{"compound": "orthorhombic Sb₂Se₃", "space_group": "Pnma", "system": "Wᵢ defect", "method": "r²SCAN+rVV10", "remark": "this charge state isn't settled", "Bader charge of the W atom (defect charge -4) [e]": 0.63}